Computed values

Task: estimate the RPBE on rescaled r2SCAN geometries result for a free-standing 0.61 nm thick (111) film of CoSi2 (Fm-3m) (6 atomic layers, both faces Si-terminated and cut 0.77 Å above the next Co layer, with 8.2 F atoms/nm² adsorbed in an ordered layer on the top face, 300 K, current along [1-21]) (remark: not checked against measurements).
Answer: ballistic conductance per unit width for a Fermi level shift of +0.1 eV 3.84 G₀/nm and ballistic conductance per unit width for a Fermi level shift of +0.2 eV 4.32 G₀/nm

Q: What does RPBE on rescaled r2SCAN geometries give for an isolated 1.76 nm thick (100) slab of tantalum(III) nitride (Fm$\bar{3}$m, cubic) (8-monolayer film, J ∥ [001], 300 K) (remark: not checked against measurements)?
A: The ballistic conductance divided by width (G$_{b}$/W) is 22.7 G₀/nm, the ballistic conductance per unit cross-sectional area is 0.991 ×10¹⁵ S/m², the ballistic conductance per unit area relative to bulk is 0.682 and the bulk-normalized conductivity (CRTA, same τ as bulk) is 0.527.

Task: estimate the r2SCAN result for an isolated 2.2 nm thick (0001) slab of niobium disilicide (P6$_{2}$22, hexagonal) (10-monolayer film, J ∥ [10$\bar{1}$0], 300 K) (remark: not checked against measurements).
Answer: ballistic conductance divided by width (G$_{b}$/W) 9.24 G₀/nm, ballistic conductance per unit cross-sectional area 0.326 ×10¹⁵ S/m², ballistic conductance per unit area relative to bulk 0.947 and bulk-normalized conductivity (CRTA, same τ as bulk) 0.660

Task: estimate the r2SCAN result for an isolated 0.49 nm thick (111) slab of triniobium aluminide (Pm$\bar{3}$n, cubic) (7 atomic layers thick, Al-terminated top and bottom, current in the [1$\bar{2}$1] direction at 300 K) (remark: not checked against measurements).
Answer: ballistic conductance divided by width (G$_{b}$/W) 2.71 G₀/nm, ballistic conductance per unit cross-sectional area 0.431 ×10¹⁵ S/m², ballistic conductance per unit area relative to bulk 0.425 and bulk-normalized conductivity (CRTA, same τ as bulk) 0.390

Q: What does PBEsol on rescaled r2SCAN geometries give for an isolated 3.11 nm thick (110) slab of copper dialuminide (I4/mcm, tetragonal) (29-layer slab, Al-terminated on both sides, outermost Al–Al interlayer spacing 1.35 Å before relaxation, ordered N adlayer on the top surface at 4.9 atoms/nm², transport along [1$\bar{1}$$\bar{1}$] at 300 K) (remark: not checked against measurements)?
A: The ballistic conductance per unit width for a Fermi level shift of -0.2 eV is 24.5 G₀/nm, the ballistic conductance per unit width for a Fermi level shift of -0.1 eV is 23.5 G₀/nm, the ballistic conductance per unit width for a Fermi level shift of +0.1 eV is 24.2 G₀/nm and the ballistic conductance per unit width for a Fermi level shift of +0.2 eV is 24.6 G₀/nm.

Q: What does RPBE on rescaled r2SCAN geometries give for an isolated 1.9 nm thick (10$\bar{1}$0) slab of Pd$_{2}$Al$_{3}$ intermetallic (P$\bar{3}$m1, trigonal) (16 atomic layers thick, Al-terminated top and bottom, current in the [0001] direction at 300 K) (remark: not checked against measurements)?
A: The ballistic conductance divided by width (G$_{b}$/W) is 8.64 G₀/nm, the ballistic conductance per unit cross-sectional area is 0.347 ×10¹⁵ S/m², the ballistic conductance per unit area relative to bulk is 0.762 and the bulk-normalized conductivity (CRTA, same τ as bulk) is 0.694.

Q: What does PBEsol + non-self-consistent spin-orbit coupling on rescaled r2SCAN geometries give for an isolated 1.89 nm thick (110) slab of hafnium disilicide (Cmcm, orthorhombic) ([001] transport at 300 K, 32-atomic-layer slab with two Si-terminated surfaces, each cleaved 0.38 Å above the underlying Si layer) (remark: not checked against measurements)?
A: The ballistic conductance divided by width (G$_{b}$/W) is 5.86 G₀/nm, the ballistic conductance per unit cross-sectional area is 0.241 ×10¹⁵ S/m², the ballistic conductance per unit area relative to bulk is 0.580 and the bulk-normalized conductivity (CRTA, same τ as bulk) is 0.290.

Task: estimate the PBEsol + non-self-consistent spin-orbit coupling on rescaled r2SCAN geometries result for a free-standing 0.29 nm thick (110) film of Ta2Si (I4/mcm) (3 atomic layers, both faces Ta-terminated and cut 0.75 Å above the next Si layer, 300 K, current along [1-1-1]) (remark: not checked against measurements; the relaxation wasn't fully converged; functionals differ widely on its moments).
Answer: ballistic conductance per unit width for a Fermi level shift of -0.2 eV 4.67 G₀/nm, ballistic conductance per unit width for a Fermi level shift of -0.1 eV 4.67 G₀/nm, ballistic conductance per unit width for a Fermi level shift of +0.1 eV 3.14 G₀/nm and ballistic conductance per unit width for a Fermi level shift of +0.2 eV 2.35 G₀/nm

Task: estimate the r2SCAN result for an isolated 0.59 nm thick (001) slab of tantalum monoarsenide (I4$_{1}$md, tetragonal) (thickness: 4 atomic layers, termination: asymmetric (Ta on top), top-side adsorbate: ordered O at 8.4 atoms/nm², temperature: 300 K, transport axis: in-plane <100> with the higher conductance) (remark: not checked against measurements).
Answer: ballistic conductance per unit width for a Fermi level shift of -0.2 eV 3.05 G₀/nm, ballistic conductance per unit width for a Fermi level shift of -0.1 eV 3.61 G₀/nm, ballistic conductance per unit width for a Fermi level shift of +0.1 eV 4.17 G₀/nm and ballistic conductance per unit width for a Fermi level shift of +0.2 eV 4.21 G₀/nm

Q: What does RPBE on rescaled r2SCAN geometries give for a free-standing 1.06 nm thick (100) film of TiN (Fm-3m) (5 atomic layers, with 5.6 O atoms/nm² adsorbed in an ordered layer on the top face, 300 K, current along [001]) (remark: not checked against measurements; partly reconstructed from the ideal cut)?
A: The ballistic conductance per unit width for a Fermi level shift of -0.2 eV is 10.9 G₀/nm, the ballistic conductance per unit width for a Fermi level shift of -0.1 eV is 11.1 G₀/nm, the ballistic conductance per unit width for a Fermi level shift of +0.1 eV is 12.5 G₀/nm and the ballistic conductance per unit width for a Fermi level shift of +0.2 eV is 13.7 G₀/nm.

Q: What does r2SCAN give for an isolated 0.71 nm thick (0001) slab of tungsten monocarbide (P$\bar{6}$m2, hexagonal) (5 atomic layers, W-terminated on both sides, ordered F adlayer of 6.8 atoms/nm² on the top surface, T = 300 K, transport along [1$\bar{1}$00]) (remark: not checked against measurements)?
A: The ballistic conductance per unit width for a Fermi level shift of -0.2 eV is 4.30 G₀/nm, the ballistic conductance per unit width for a Fermi level shift of -0.1 eV is 4.45 G₀/nm, the ballistic conductance per unit width for a Fermi level shift of +0.1 eV is 5.16 G₀/nm and the ballistic conductance per unit width for a Fermi level shift of +0.2 eV is 4.19 G₀/nm.

Task: estimate the PBEsol + non-self-consistent spin-orbit coupling on rescaled r2SCAN geometries result for an isolated 2.9 nm thick (0001) slab of rhenium (P6$_{3}$/mmc, hexagonal) (13-monolayer film, J ∥ [1$\bar{1}$00], 300 K) (remark: not checked against measurements; a lower magnetic state may have been missed).
Answer: ballistic conductance divided by width (G$_{b}$/W) 37.6 G₀/nm, ballistic conductance per unit cross-sectional area 1.01 ×10¹⁵ S/m², ballistic conductance per unit area relative to bulk 1.04 and bulk-normalized conductivity (CRTA, same τ as bulk) 1.02

Q: What does PBEsol on rescaled r2SCAN geometries give for an isolated 1.93 nm thick (111) slab of tantalum(IV) carbide (Fm$\bar{3}$m, cubic) (15 atomic layers thick, Ta-terminated top and bottom, current in the [10$\bar{1}$] direction at 300 K) (remark: not checked against measurements)?
A: The ballistic conductance per unit width for a Fermi level shift of -0.2 eV is 14.8 G₀/nm, the ballistic conductance per unit width for a Fermi level shift of -0.1 eV is 15.4 G₀/nm, the ballistic conductance per unit width for a Fermi level shift of +0.1 eV is 13.3 G₀/nm and the ballistic conductance per unit width for a Fermi level shift of +0.2 eV is 13.8 G₀/nm.

Q: What does RPBE on rescaled r2SCAN geometries give for an isolated 1.26 nm thick (100) slab of Cu$_{3}$Al intermetallic (Pmmn, orthorhombic) (6-layer slab (a shorter than b), T = 300 K, transport along [010]) (remark: not checked against measurements)?
A: The ballistic conductance divided by width (G$_{b}$/W) is 14.2 G₀/nm, the ballistic conductance per unit cross-sectional area is 0.857 ×10¹⁵ S/m², the ballistic conductance per unit area relative to bulk is 0.899 and the bulk-normalized conductivity (CRTA, same τ as bulk) is 0.751.

Q: What does PBEsol on rescaled r2SCAN geometries give for an isolated 1.13 nm thick (11$\bar{2}$0) slab of molybdenum monophosphide (P$\bar{6}$m2, hexagonal) (7-atomic-layer slab, ordered N adsorption on the top side at a coverage of 5.6 × 10¹⁴ atoms/cm², conduction along [1$\bar{1}$00] at 300 K) (remark: not checked against measurements; functionals differ widely on its moments)?
A: The ballistic conductance divided by width (G$_{b}$/W) is 4.42 G₀/nm, the ballistic conductance per unit cross-sectional area is 0.304 ×10¹⁵ S/m², the ballistic conductance per unit area relative to bulk is 0.491 and the bulk-normalized conductivity (CRTA, same τ as bulk) is 0.154.

Q: What does r2SCAN give for a free-standing 1.83 nm thick (112) film of Al3Ti (I4/mmm) (D022 structure, 8 atomic layers, 300 K, current along [1-10]) (remark: not checked against measurements; magnetic here, unlike the bulk, perhaps spuriously; functionals differ widely on its moments)?
A: The ballistic conductance divided by width (G$_{b}$/W) is 7.21 G₀/nm, the ballistic conductance per unit cross-sectional area is 0.306 ×10¹⁵ S/m², the ballistic conductance per unit area relative to bulk is 0.619, the bulk-normalized conductivity (CRTA, same τ as bulk) is 0.351 and the percentage of ballistic conductance carried by majority-spin electrons is 49 %.

Q: What does r2SCAN give for an isolated 0.72 nm thick (110) slab of ScAl intermetallic (Pm$\bar{3}$m, cubic) (3-monolayer film, J ∥ [1$\bar{1}$0], 300 K) (remark: not checked against measurements)?
A: The ballistic conductance per unit width for a Fermi level shift of -0.2 eV is 5.95 G₀/nm, the ballistic conductance per unit width for a Fermi level shift of -0.1 eV is 5.99 G₀/nm, the ballistic conductance per unit width for a Fermi level shift of +0.1 eV is 5.12 G₀/nm and the ballistic conductance per unit width for a Fermi level shift of +0.2 eV is 5.06 G₀/nm.

Q: What does r2SCAN give for an isolated 1.58 nm thick (010) slab of titanium disilicide (Cmcm, orthorhombic) (slab of 11 atomic planes cleaved to leave Si 1.99 Å above the underlying Ti plane on each face, conduction along [001] at 300 K) (remark: not checked against measurements)?
A: The ballistic conductance divided by width (G$_{b}$/W) is 10.7 G₀/nm, the ballistic conductance per unit cross-sectional area is 0.528 ×10¹⁵ S/m², the ballistic conductance per unit area relative to bulk is 1.41 and the bulk-normalized conductivity (CRTA, same τ as bulk) is 1.38.

Task: estimate the RPBE on rescaled r2SCAN geometries result for an isolated 0.45 nm thick (10$\bar{1}$1) slab of titanium (P6$_{3}$/mmc, hexagonal) (4 atomic layers, both surfaces Ti-terminated and cleaved 0.37 Å above the next layer, T = 300 K, transport along [11$\bar{2}$$\bar{3}$]) (remark: not checked against measurements; very sensitive to the Fermi level).
Answer: ballistic conductance divided by width (G$_{b}$/W) 0.791 G₀/nm, ballistic conductance per unit cross-sectional area 0.136 ×10¹⁵ S/m², ballistic conductance per unit area relative to bulk 0.203, bulk-normalized conductivity (CRTA, same τ as bulk) 0.236 and ballistic conductance fraction max(G↑, G↓)/(G↑ + G↓) 50 %

Task: estimate the PBEsol on rescaled r2SCAN geometries result for an isolated 1.89 nm thick (001) slab of diplatinum silicide (I4/mmm, tetragonal) (13 atomic layers thick, Si-terminated top and bottom, current in the [110] direction at 300 K) (remark: not checked against measurements).
Answer: ballistic conductance per unit width for a Fermi level shift of -0.2 eV 10.8 G₀/nm, ballistic conductance per unit width for a Fermi level shift of -0.1 eV 10.5 G₀/nm, ballistic conductance per unit width for a Fermi level shift of +0.1 eV 10.4 G₀/nm and ballistic conductance per unit width for a Fermi level shift of +0.2 eV 10.2 G₀/nm

Task: estimate the RPBE on rescaled PBEsol geometries result for an isolated 1.2 nm thick (111) slab of nickel (Fm$\bar{3}$m, cubic) (6-monolayer film, J ∥ [10$\bar{1}$], 300 K) (remark: not checked against measurements).
Answer: ballistic conductance per unit width for a Fermi level shift of -0.2 eV 24.7 G₀/nm, ballistic conductance per unit width for a Fermi level shift of -0.1 eV 24.4 G₀/nm, ballistic conductance per unit width for a Fermi level shift of +0.1 eV 25.5 G₀/nm and ballistic conductance per unit width for a Fermi level shift of +0.2 eV 23.0 G₀/nm

Q: What does PBEsol + non-self-consistent spin-orbit coupling on rescaled r2SCAN geometries give for an isolated 0.71 nm thick (111) slab of gold (Fm$\bar{3}$m, cubic) (3-atomic-layer slab, ordered N adsorption on the top side at a coverage of 6.8 × 10¹⁴ atoms/cm², conduction along [10$\bar{1}$] at 300 K) (remark: not checked against measurements)?
A: The ballistic conductance divided by width (G$_{b}$/W) is 4.79 G₀/nm, the ballistic conductance per unit cross-sectional area is 0.525 ×10¹⁵ S/m², the ballistic conductance per unit area relative to bulk is 0.573, the bulk-normalized conductivity (CRTA, same τ as bulk) is 0.338 and the ballistic conductance normalised by that of the bare film for the same transport direction is 0.524.

Task: estimate the PBEsol on rescaled r2SCAN geometries result for a free-standing 0.44 nm thick (10-10) film of Ta2N (P-3m1) (5 atomic layers, both faces Ta-terminated and cut 0.89 Å above the next Ta layer, 300 K, current along [0001]) (remark: not checked against measurements).
Answer: ballistic conductance divided by width (G$_{b}$/W) 5.80 G₀/nm, ballistic conductance per unit cross-sectional area 1.02 ×10¹⁵ S/m², ballistic conductance per unit area relative to bulk 1.12 and bulk-normalized conductivity (CRTA, same τ as bulk) 0.385

Q: What does RPBE on rescaled r2SCAN geometries give for an isolated 0.35 nm thick (111) slab of gold dialuminide (Fm$\bar{3}$m, cubic) (slab of 3 atomic planes cleaved to leave Al 0.87 Å above the underlying Au plane on each face, conduction along [10$\bar{1}$] at 300 K) (remark: not checked against measurements)?
A: The ballistic conductance per unit width for a Fermi level shift of -0.2 eV is 4.54 G₀/nm, the ballistic conductance per unit width for a Fermi level shift of -0.1 eV is 4.55 G₀/nm, the ballistic conductance per unit width for a Fermi level shift of +0.1 eV is 4.38 G₀/nm and the ballistic conductance per unit width for a Fermi level shift of +0.2 eV is 3.95 G₀/nm.

Task: estimate the PBEsol on rescaled r2SCAN geometries result for an isolated 1.2 nm thick (11$\bar{2}$0) slab of Ni$_{2}$Al$_{3}$ intermetallic (P$\bar{3}$m1, trigonal) (6-monolayer film, J ∥ [0001], 300 K) (remark: not checked against measurements).
Answer: ballistic conductance divided by width (G$_{b}$/W) 9.11 G₀/nm, ballistic conductance per unit cross-sectional area 0.588 ×10¹⁵ S/m², ballistic conductance per unit area relative to bulk 1.27 and bulk-normalized conductivity (CRTA, same τ as bulk) 1.01

Q: What does r2SCAN give for an isolated 1.81 nm thick (112) slab of niobium monoarsenide (I4$_{1}$md, tetragonal) ([11$\bar{1}$] transport at 300 K, 16 atomic planes, top and bottom surfaces differ, upper one terminated by Nb) (remark: not checked against measurements; magnetic here, unlike the bulk, perhaps spuriously; functionals differ widely on its moments; another spin state competes; the density wasn't fully converged)?
A: The ballistic conductance per unit width for a Fermi level shift of -0.2 eV is 2.36 G₀/nm, the ballistic conductance per unit width for a Fermi level shift of -0.1 eV is 2.43 G₀/nm, the ballistic conductance per unit width for a Fermi level shift of +0.1 eV is 2.77 G₀/nm and the ballistic conductance per unit width for a Fermi level shift of +0.2 eV is 3.24 G₀/nm.

Q: What does PBEsol + non-self-consistent spin-orbit coupling give for a free-standing 0.68 nm thick (111) film of Pt (Fm-3m) (3 atomic layers, with 7.5 O atoms/nm² adsorbed in an ordered layer on the top face, 300 K, current along [1-21]) (remark: not checked against measurements)?
A: The ballistic conductance per unit width for a Fermi level shift of -0.2 eV is 9.18 G₀/nm, the ballistic conductance per unit width for a Fermi level shift of -0.1 eV is 8.61 G₀/nm, the ballistic conductance per unit width for a Fermi level shift of +0.1 eV is 9.44 G₀/nm and the ballistic conductance per unit width for a Fermi level shift of +0.2 eV is 8.86 G₀/nm.

Q: What does r2SCAN give for an isolated 3.09 nm thick (101) slab of Os$_{2}$Al$_{3}$ intermetallic (I4/mmm, tetragonal) ([010] transport at 300 K, 51-atomic-layer slab with two Al-terminated surfaces, each cleaved 0.59 Å above the underlying Al layer) (remark: not checked against measurements; magnetic here, unlike the bulk, perhaps spuriously; functionals differ widely on its moments)?
A: The ballistic conductance divided by width (G$_{b}$/W) is 17.6 G₀/nm, the ballistic conductance per unit cross-sectional area is 0.441 ×10¹⁵ S/m², the ballistic conductance per unit area relative to bulk is 0.826, the bulk-normalized conductivity (CRTA, same τ as bulk) is 0.671 and the percentage of ballistic conductance carried by majority-spin electrons is 53 %.

Task: estimate the RPBE on rescaled r2SCAN geometries result for an isolated 1.08 nm thick (0001) slab of osmium (P6$_{3}$/mmc, hexagonal) (5-atomic-layer slab, ordered F adsorption on the top side at a coverage of 7.7 × 10¹⁴ atoms/cm², conduction along [1$\bar{1}$00] at 300 K) (remark: not checked against measurements).
Answer: ballistic conductance divided by width (G$_{b}$/W) 17.7 G₀/nm, ballistic conductance per unit cross-sectional area 1.26 ×10¹⁵ S/m², ballistic conductance per unit area relative to bulk 1.12, bulk-normalized conductivity (CRTA, same τ as bulk) 0.802 and ballistic conductance normalised by that of the bare film for the same transport direction 0.815

Q: What does PBEsol on rescaled r2SCAN geometries give for an isolated 1.41 nm thick (112) slab of Al$_{3}$Hf intermetallic (I4/mmm, tetragonal) (D022 structure, 6 atomic planes, 300 K, transport direction [1$\bar{1}$0]) (remark: not checked against measurements)?
A: The ballistic conductance per unit width for a Fermi level shift of -0.2 eV is 5.52 G₀/nm, the ballistic conductance per unit width for a Fermi level shift of -0.1 eV is 5.81 G₀/nm, the ballistic conductance per unit width for a Fermi level shift of +0.1 eV is 6.64 G₀/nm and the ballistic conductance per unit width for a Fermi level shift of +0.2 eV is 5.80 G₀/nm.

Q: What does RPBE on rescaled r2SCAN geometries give for an isolated 1.83 nm thick (100) slab of Al$_{2}$Sc intermetallic (Fd$\bar{3}$m, cubic) (N = 19 layers, Al-terminated both sides, T = 300 K, current along the better-conducting in-plane <110> axis) (remark: not checked against measurements)?
A: The ballistic conductance per unit width for a Fermi level shift of -0.2 eV is 9.46 G₀/nm, the ballistic conductance per unit width for a Fermi level shift of -0.1 eV is 9.20 G₀/nm, the ballistic conductance per unit width for a Fermi level shift of +0.1 eV is 8.07 G₀/nm and the ballistic conductance per unit width for a Fermi level shift of +0.2 eV is 7.90 G₀/nm.

Task: estimate the PBEsol on rescaled r2SCAN geometries result for an isolated 1.3 nm thick (110) slab of scandium trialuminide (Pm$\bar{3}$m, cubic) (9 atomic layers, Al-terminated on both sides, ordered O adlayer of 4.2 atoms/nm² on the top surface, T = 300 K, transport along [001]) (remark: not checked against measurements).
Answer: ballistic conductance divided by width (G$_{b}$/W) 7.82 G₀/nm, ballistic conductance per unit cross-sectional area 0.467 ×10¹⁵ S/m², ballistic conductance per unit area relative to bulk 0.800, bulk-normalized conductivity (CRTA, same τ as bulk) 0.445 and ballistic conductance normalised by that of the bare film for the same transport direction 0.747